First-principles data

| Formula | Space group | System | Functional | Remark | Result |
|---|---|---|---|---|---|
| Si2As2O | Cmc21 | (010) surface, 12.6 Å film | DFT (PBE) | - | theoretical bandgap energy 0.54 eV |
| orthorhombic TiNbAl6 | Cmmm, orthorhombic | - | DFT (r2SCAN) | - | N(E) within ~0.4 eV of E_F 0.302 states/eV per atom |
| claudetite (As2O3) | P2_1/c, monoclinic | two-dimensional structure, 1-layer slab | DFT (LDA) | - | ionization energy 6.27 eV |
| 3R-MoSSe | - | two-dimensional structure, 1-layer slab | HSEsol | - | theoretical minimum direct band gap 2.169 eV |
| Sb2S3 | C2/m | sheet, 1 layer | PBE+D3(BJ) | - | electron affinity (EA) 4.71 eV |
| orthorhombic FeB | Cmcm, orthorhombic | Cr atom occupying a Fe lattice site, Cr doping level: 8.33% | DFT (PBEsol) | - | N(E) within ~0.4 eV of E_F 0.739 states/eV per atom; spin polarisation in the vicinity of the Fermi level -38.16 %; total spin moment per cell 15.04 μ_B; maximum local spin moment 1.403 μ_B |
| rock-salt AgCl | Fm-3m | (001) surface, 10.9 Å film | r²SCAN+rVV10 | doubtful: it includes the strain energy of another functional's geometry | surface energy 0.37 J m⁻² |
| tetragonal Si3CGe2(100) surface | I-4m2, tetragonal | 5.4 Å thick | DFT (PBE) | - | WF 4.90 eV |
| C49 TiSi2 | Cmcm | - | LAK | - | N(E) within ~0.4 eV of E_F 0.252 states/eV per atom |
| tetragonal InGa3Al2N6 | P-4m2, tetragonal | Hg atom occupying an In lattice site, 1/4 substitution | SevenNet-0+D3(BJ) (machine-learned potential) | - | energy of substitution 2.64 eV |
| monoclinic HfZrS2TeSe | C2, monoclinic | - | DFT (PBEsol) | - | density 4.711 g/cm^3; mean nearest-neighbor separation 2.469 Å; cell parameter a 8.318 Å; lattice parameter b 10.67 Å; unit-cell edge length c 8.585 Å; β angle of the conventional unit cell 90.23 degrees |
| Mg3ZnO4 | Cmmm | neutral Mg vacancy (site 1 of 2), 32-atom cell, from the pure elements | PET-OMat-S (machine-learned potential) | - | defect formation enthalpy ΔH_f 7.02 eV |
| L12 Pt3Fe | Pm-3m | - | revPBE | not the ground state; doubtful | N(E) within ~0.4 eV of E_F 0.981 states/eV per atom; spin polarisation in the vicinity of the Fermi level -33.53 % |
| monoclinic Cd5HgS6 | Pm, monoclinic | neutral Cd vacancy (site 3 of 5), 24-atom supercell, elemental reference states | DFT (PBEsol) | - | defect formation enthalpy ΔH_f 3.85 eV |
| In2PAs | R3m | - | PBE+D3(BJ) | - | theoretical minimum direct band gap 0.182 eV |
| ordered GeTe0.5Se0.5 | - | two-dimensional structure | DFT (PBE) | - | ionization energy 4.35 eV |